Computed values

Compound	Symmetry	Theory	Volume [Å³/atom]
orthorhombic BaF₈Sc₂	Cmmm	r2SCAN	19